formula & symmetry & method & formation energy [eV/atom] \\
\hline
Ba5Ir2 & C2/c & r2SCAN & -0.17 \\